{"formula": "PtHgPb4", "sg": "I422", "xc": "PET-OMat-S (machine-learned potential)", "atomic volume [Å3/atom]": 27.3}
{"formula": "CdF2", "sg": "Pnma", "case": "on the lattice of CaF2", "xc": "PBE0@PBE", "calculated E_gap [eV]": 5.56, "experimental value": "unstrained CdF2 (cubic fluorite, Fm-3m): band gap = 8.0 eV"}
{"formula": "ZrSn3S8", "sg": "R-3m", "xc": "PBE", "ΔEf [eV/atom]": -0.61}
{"formula": "zinc-blende beryllium telluride", "xc": "GW (G0W0@PBE)", "calculated E_gap [eV]": 2.87, "experimental value": "band gap = 2.8 eV (zinc blende, 300 K, indirect, optical reflection)"}